First-principles data

RbHgScSe3 (Cmcm, #63) by an optimally tuned hybrid (PBE-based) → tuned amount of Fock exchange in the short range 28.2 %, spread of the WF selected for tuning 6.18 Å²
LiBiO2 (P2/c, #13) by r²SCAN → r2SCAN electronic dielectric constant 4.56
Ag3SBr3Cl (C2, #5) by r²SCAN+rVV10 → net magnetization 0.0 μB per atom
Rb2AgScCl6 (Fm-3m, #225) by HSE → calculated band gap 4.8 eV